DFT results

Calculations on La on Hf's site next to Ta on Hf's site in monoclinic HfO2 in P21/c (in its lowest form at each charge) with DFT (r2SCAN) (remark: the supercell may bias an open shell's anisotropy; not checked against measurements) yield a lowest principal elastic dipole moment at charge -1 and EF = Ev (positive sign: defect expands the lattice) of 11.4 eV, an intermediate principal double-force moment of the defect (elastic dipole, positive = expansive), charge -1, Fermi level at the top of the valence band of 16.4 eV and a largest principal value of the elastic dipole tensor in charge state -1 with the Fermi level at the VBM (positive for lattice expansion) of 21.6 eV.

Calculations on B on C's site next to O on C's site in C in Fd-3m (in its lowest form at each charge) with DFT (r2SCAN) yield a lowest principal elastic dipole moment at charge +1 and EF = Ev (positive sign: defect expands the lattice) of 6.0 eV, an intermediate principal double-force moment of the defect (elastic dipole, positive = expansive), charge +1, Fermi level at the top of the valence band of 9.6 eV and a largest principal value of the elastic dipole tensor in charge state +1 with the Fermi level at the VBM (positive for lattice expansion) of 9.6 eV.

With DFT (r2SCAN), we obtain for the N–vacancy complex (N_Ge–V_Ge) in diamond-cubic germanium in Fd-3m, cubic (lowest-energy configuration for each charge state) a lowest eigenvalue of the elastic dipole tensor in charge state 0 (positive for lattice expansion) of -27.3 eV, a P2 (q = 0), elastic dipole tensor eigenvalue with P1 ≤ P2 ≤ P3 (positive for expansion) of -18.1 eV and a largest principal value of the elastic dipole tensor in charge state 0 (positive for lattice expansion) of 0.6 eV.

Calculations on the Te–C complex (Te_Si–C_i) in elemental silicon-I (lowest-energy configuration for each charge state) with DFT (r2SCAN) yield a lowest principal elastic dipole moment at charge +2 and EF = Ev (positive sign: defect expands the lattice) of 3.9 eV, an intermediate principal double-force moment of the defect (elastic dipole, positive = expansive), charge +2, Fermi level at the top of the valence band of 11.1 eV and a largest principal value of the elastic dipole tensor in charge state +2 with the Fermi level at the VBM (positive for lattice expansion) of 20.7 eV.

Calculations on the Ca–Si complex (Ca_Al–Si_Al) in wurtzite aluminium nitride (lowest-energy configuration for each charge state) with DD-r2SCAN (remark: not checked against measurements) yield a lowest eigenvalue of the elastic dipole tensor in charge state 0 (positive for lattice expansion) of 8.4 eV, a P2 (q = 0), elastic dipole tensor eigenvalue with P1 ≤ P2 ≤ P3 (positive for expansion) of 12.2 eV and a largest principal value of the elastic dipole tensor in charge state 0 (positive for lattice expansion) of 15.7 eV.

With hybrid DFT (HSE06), we obtain for the Ga–Ga complex (Ga_Zr–Ga_Zr) in baddeleyite (zirconium(IV) oxide) (lowest-energy configuration for each charge state) (remark: not checked against measurements) a lowest eigenvalue of the elastic dipole tensor in charge state 0 (positive for lattice expansion) of -8.4 eV, a P2 (q = 0), elastic dipole tensor eigenvalue with P1 ≤ P2 ≤ P3 (positive for expansion) of -5.5 eV and a largest principal value of the elastic dipole tensor in charge state 0 (positive for lattice expansion) of 3.8 eV.

With DFT (r2SCAN), we obtain for the Sn–vacancy complex (Sn_Sc–V_Sc) in cubic scandium sesquioxide in Ia-3, cubic (minimum-energy geometry along the jump path) (remark: a rival form or path lies close; not checked against measurements) a lowest principal elastic dipole moment at charge -2 and EF = Ev (positive sign: defect expands the lattice) of 5.9 eV, an intermediate principal double-force moment of the defect (elastic dipole, positive = expansive), charge -2, Fermi level at the top of the valence band of 6.3 eV and a largest principal value of the elastic dipole tensor in charge state -2 with the Fermi level at the VBM (positive for lattice expansion) of 14.5 eV.

With hybrid DFT (HSE06), we obtain for Ti on Si's site next to a vacancy of Si in 4H-SiC in P63mc (in its lowest form at each charge) (remark: not checked against measurements) a lowest principal elastic dipole moment at charge -3 and EF = Ev (positive sign: defect expands the lattice) of 8.7 eV, an intermediate principal double-force moment of the defect (elastic dipole, positive = expansive), charge -3, Fermi level at the top of the valence band of 13.2 eV and a largest principal value of the elastic dipole tensor in charge state -3 with the Fermi level at the VBM (positive for lattice expansion) of 15.1 eV.

Calculations on a C interstitial defect in cubic yttrium sesquioxide in Ia-3, cubic (minimum-energy geometry along the jump path) with DFT-PBEsol (remark: a rival form or path lies close; not checked against measurements) yield a lowest principal elastic dipole moment at charge -2 and EF = Ev (positive sign: defect expands the lattice) of 5.0 eV, an intermediate principal double-force moment of the defect (elastic dipole, positive = expansive), charge -2, Fermi level at the top of the valence band of 7.7 eV and a largest principal value of the elastic dipole tensor in charge state -2 with the Fermi level at the VBM (positive for lattice expansion) of 19.7 eV.

With DD-r2SCAN, we obtain for the Zn–Cu complex (Zn_Al–Cu_i) in corundum (aluminum(III) oxide) (lowest-energy configuration for each charge state) (remark: the supercell may bias an open shell's anisotropy; not checked against measurements) a lowest principal elastic dipole moment at charge +1 and EF = Ev (positive sign: defect expands the lattice) of 14.7 eV, an intermediate principal double-force moment of the defect (elastic dipole, positive = expansive), charge +1, Fermi level at the top of the valence band of 18.9 eV and a largest principal value of the elastic dipole tensor in charge state +1 with the Fermi level at the VBM (positive for lattice expansion) of 40.7 eV.

Calculations on an Al interstitial defect in fluorite calcium difluoride (minimum-energy geometry along the jump path) with DFT (r2SCAN) (remark: a rival form or path lies close; not checked against measurements) yield a lowest principal elastic dipole moment at charge +1 and EF = Ev (positive sign: defect expands the lattice) of 11.3 eV, an intermediate principal double-force moment of the defect (elastic dipole, positive = expansive), charge +1, Fermi level at the top of the valence band of 11.3 eV and a largest principal value of the elastic dipole tensor in charge state +1 with the Fermi level at the VBM (positive for lattice expansion) of 16.6 eV.

With DFT (r2SCAN), we obtain for Si on Ga's site next to a vacancy of As in zinc-blende GaAs in F-43m (in its lowest form at each charge) (remark: the pair may not be bound) a lowest principal elastic dipole moment at charge +2 and EF = Ev (positive sign: defect expands the lattice) of 1.5 eV, an intermediate principal double-force moment of the defect (elastic dipole, positive = expansive), charge +2, Fermi level at the top of the valence band of 1.5 eV and a largest principal value of the elastic dipole tensor in charge state +2 with the Fermi level at the VBM (positive for lattice expansion) of 2.4 eV.

Calculations on the C–N complex (C_N–N_O) in sinoite (disilicon dinitride oxide) (lowest-energy configuration for each charge state) with hybrid DFT (HSE06) (remark: the supercell may bias an open shell's anisotropy; not checked against measurements) yield a lowest principal elastic dipole moment at charge -1 and EF = Ev (positive sign: defect expands the lattice) of 5.5 eV, an intermediate principal double-force moment of the defect (elastic dipole, positive = expansive), charge -1, Fermi level at the top of the valence band of 8.7 eV and a largest principal value of the elastic dipole tensor in charge state -1 with the Fermi level at the VBM (positive for lattice expansion) of 11.2 eV.

Calculations on the Na–vacancy complex (Na_Zn–V_S) in zincblende zinc monosulfide in F-43m, cubic (lowest-energy configuration for each charge state) with DFT (r2SCAN) (remark: not checked against measurements) yield a lowest principal elastic dipole moment at charge -1 and EF = Ev (positive sign: defect expands the lattice) of -9.9 eV, an intermediate principal double-force moment of the defect (elastic dipole, positive = expansive), charge -1, Fermi level at the top of the valence band of -9.9 eV and a largest principal value of the elastic dipole tensor in charge state -1 with the Fermi level at the VBM (positive for lattice expansion) of -3.0 eV.

With DFT-PBEsol, we obtain for a He interstitial defect in rhombohedral lanthanum aluminium oxide (minimum-energy geometry along the jump path) (remark: rough, as the host's stress is far from linear; depends on the cell's size; not checked against measurements) a lowest eigenvalue of the elastic dipole tensor in charge state 0 (positive for lattice expansion) of -0.4 eV, a P2 (q = 0), elastic dipole tensor eigenvalue with P1 ≤ P2 ≤ P3 (positive for expansion) of 8.9 eV and a largest principal value of the elastic dipole tensor in charge state 0 (positive for lattice expansion) of 13.0 eV.

Calculations on the In–vacancy complex (In_Al–V_Al) in zincblende aluminium arsenide (minimum-energy geometry along the jump path) with DFT (r2SCAN) (remark: a rival form or path lies close; not checked against measurements) yield a lowest principal elastic dipole moment at charge -3 and EF = Ev (positive sign: defect expands the lattice) of -0.4 eV, an intermediate principal double-force moment of the defect (elastic dipole, positive = expansive), charge -3, Fermi level at the top of the valence band of 0.4 eV and a largest principal value of the elastic dipole tensor in charge state -3 with the Fermi level at the VBM (positive for lattice expansion) of 1.0 eV.

With DFT (r2SCAN), we obtain for a Fe interstitial defect in beta-trisilicon tetranitride in P63/m, hexagonal (lowest-energy configuration for each charge state) (remark: the supercell may bias an open shell's anisotropy; not checked against measurements) a lowest eigenvalue of the elastic dipole tensor in charge state 0 (positive for lattice expansion) of -0.3 eV, a P2 (q = 0), elastic dipole tensor eigenvalue with P1 ≤ P2 ≤ P3 (positive for expansion) of -0.3 eV and a largest principal value of the elastic dipole tensor in charge state 0 (positive for lattice expansion) of 8.3 eV.

Calculations on the B–Y complex (B_Si–Y_Hf) in zircon-type hafnium(IV) silicate (lowest-energy configuration for each charge state) with DD-r2SCAN (remark: the pair may not be bound; not checked against measurements) yield a lowest principal elastic dipole moment at charge -2 and EF = Ev (positive sign: defect expands the lattice) of 2.2 eV, an intermediate principal double-force moment of the defect (elastic dipole, positive = expansive), charge -2, Fermi level at the top of the valence band of 5.8 eV and a largest principal value of the elastic dipole tensor in charge state -2 with the Fermi level at the VBM (positive for lattice expansion) of 6.0 eV.

With DFT-PBEsol, we obtain for the Mg–vacancy complex (Mg_Nb–V_Nb) in bcc columbium (minimum-energy geometry along the jump path) (remark: a rival form or path lies close; this method missed its lab check) a lowest eigenvalue of the elastic dipole tensor (positive for lattice expansion) of -9.5 eV, a second-largest principal component of the elastic dipole tensor (positive if the defect expands the lattice) of -5.0 eV and a maximum eigenvalue of the elastic dipole tensor Pij (positive = expansive) of -5.0 eV.

Calculations on the Sr–Ti complex (Sr_Hf–Ti_Hf) in ordered Hf0.5Zr0.5O2 in Pc, monoclinic (ordered alloy, lowest-energy configuration for each charge state) with hybrid DFT (HSE06) (remark: the pair may not be bound; the supercell may bias an open shell's anisotropy; not checked against measurements) yield a lowest principal elastic dipole moment at charge -3 and EF = Ev (positive sign: defect expands the lattice) of 13.6 eV, an intermediate principal double-force moment of the defect (elastic dipole, positive = expansive), charge -3, Fermi level at the top of the valence band of 21.1 eV and a largest principal value of the elastic dipole tensor in charge state -3 with the Fermi level at the VBM (positive for lattice expansion) of 29.8 eV.

Calculations on S on O's site next to interstitial Cu in alpha-quartz SiO2 in P3221 (in its lowest form at each charge) with hybrid DFT (HSE06) (remark: not checked against measurements) yield a lowest principal elastic dipole moment at charge +1 and EF = Ev (positive sign: defect expands the lattice) of 1.2 eV, an intermediate principal double-force moment of the defect (elastic dipole, positive = expansive), charge +1, Fermi level at the top of the valence band of 5.6 eV and a largest principal value of the elastic dipole tensor in charge state +1 with the Fermi level at the VBM (positive for lattice expansion) of 10.4 eV.

With HSEsol, we obtain for the F–Y complex (F_O–Y_Zr) in zircon (ZrSiO4) (lowest-energy configuration for each charge state) (remark: the supercell may bias an open shell's anisotropy; not checked against measurements) a lowest principal elastic dipole moment at charge +1 and EF = Ev (positive sign: defect expands the lattice) of 9.5 eV, an intermediate principal double-force moment of the defect (elastic dipole, positive = expansive), charge +1, Fermi level at the top of the valence band of 13.5 eV and a largest principal value of the elastic dipole tensor in charge state +1 with the Fermi level at the VBM (positive for lattice expansion) of 16.7 eV.

Calculations on N on P's site next to Si on Ga's site in zinc-blende GaP in F-43m (in its lowest form at each charge) with DD-r2SCAN (remark: the pair may not be bound; not checked against measurements) yield a lowest principal elastic dipole moment at charge +1 and EF = Ev (positive sign: defect expands the lattice) of -15.3 eV, an intermediate principal double-force moment of the defect (elastic dipole, positive = expansive), charge +1, Fermi level at the top of the valence band of -13.5 eV and a largest principal value of the elastic dipole tensor in charge state +1 with the Fermi level at the VBM (positive for lattice expansion) of -13.5 eV.

Calculations on O on Sb's site in zinc-blende GaSb in F-43m (in its lowest form at each charge) with DFT (r2SCAN) (remark: not checked against measurements) yield a lowest principal elastic dipole moment at charge +1 and EF = Ev (positive sign: defect expands the lattice) of -11.3 eV, an intermediate principal double-force moment of the defect (elastic dipole, positive = expansive), charge +1, Fermi level at the top of the valence band of -11.3 eV and a largest principal value of the elastic dipole tensor in charge state +1 with the Fermi level at the VBM (positive for lattice expansion) of 0.7 eV.